Calculated properties

MS-B86bl run on Ti2Te3 (titanium telluride) (C2/m), (001) face, t_film = 17.3 Å finished: ionization energy = 4.27 eV
vdW-DF-cx run on LaMnSbO6 (P312), (11-20) surface, 5.1 Å film finished: ionization energy = 5.73 eV